Calculated properties

1. fluorinated monoclinic HfO₂(-111) surface at a F coverage of 18.3 nm⁻², ligand transfer F* + Hacac → acac* + HF, which hands acac to a top Hf atom (originally bonded to 5 F and 3 O), 1.31 nm² cell: r2SCAN+rVV10 (remark: the starting site has a lower form; the surface is metastable, as it has a lower form) d_O-Hf (new bond, product) 2.05 Å